First-principles data

Task: estimate the DFT (r2SCAN) result for Zr6Si (zirconium silicide) (P4/nbm).
Answer: density 6.26 g/cm³, energy above competing phases 90 meV/atom, cohesive energy 5.81 eV/atom and states at Fermi level 1.12 per eV per atom

Task: estimate the DFT (r2SCAN) result for CaZn3S4 (P3m1).
Answer: density 3.63 g/cm³, energy above competing phases 106 meV/atom and cohesive energy 3.53 eV/atom